Calculated properties

Q: What does PBEsol ΔSCF on r2SCAN+rVV10 geometries give for a Cl atom (in ClMoO2; bonded to Mo, and to Co of the surface) of reacted MoO2Cl2 (split into ClMoO2 (on Co) and Cl (on Co)) on clean Co(0001) (coverage 1.19 × 10¹⁴ cm⁻²) (remark: not checked against measurements; other products may be lower)?
A: The Cl 2p3/2 binding energy plus the adsorbate-free surface's work function minus the 2p3/2 binding energy of Cl bonded to Mo in gaseous MoO$_2$Cl$_2$ is -2.63 eV.

Task: estimate the RPBE ΔSCF on r2SCAN+rVV10 geometries result for a Cl atom (in ClMoO2; bonded to Mo, and to Ru of the surface) of the adsorbed product of the step MoO2Cl2 → MoO2Cl* + Cl* on Ru(0001)-(2×2) with 0.25 ML of O in hcp sites (coverage 0.99 × 10¹⁴ cm⁻²) (remark: not checked against measurements; the product may have lower forms).
Answer: Cl 2p3/2 binding energy plus the adsorbate-free surface's work function minus the 2p3/2 binding energy of Cl bonded to Mo in gaseous MoO$_2$Cl$_2$ -2.55 eV

Task: estimate the r2SCAN ΔSCF on r2SCAN+rVV10 geometries result for a Cl atom (bonded to Al; accepting 2 H bonds from O) of intact adsorbed AlMe2Cl on OH-terminated amorphous Al$_2$O$_3$ (7.2 OH nm⁻²) (coverage 0.90 × 10¹⁴ cm⁻²) (remark: not checked against measurements; one small patch, and a learned potential made the glass; the surface is metastable, as it has a lower form; a bond of the surface opens).
Answer: core-level Cl 2p3/2 binding-energy shift (relative to Cl bonded to Al in gaseous AlMe2Cl) -1.37 eV, initial-state part of the Cl 2p3/2 shift (relative to Cl bonded to Al in gaseous AlMe2Cl) -0.24 eV and final-state (screening) part of the Cl 2p3/2 shift (relative to Cl bonded to Al in gaseous AlMe2Cl) -1.13 eV

Q: What does PBEsol ΔSCF on r2SCAN+rVV10 geometries give for a Cl atom (in Cl3Hf; bonded to Hf, and to Zr of the surface) of the adsorbed product of the step O-H* + HfCl4 → O-HfCl3* + HCl on hydroxylated monoclinic ZrO$_2$ ($\bar{1}$11) facet with 4.5 μ-OH groups per nm² (coverage 0.75 × 10¹⁴ cm⁻²) (remark: not checked against measurements; the product may have lower forms)?
A: The Cl 2p3/2 BE shift (reference: Cl attached to Hf in HfCl$_4$ vapor) is -3.13 eV.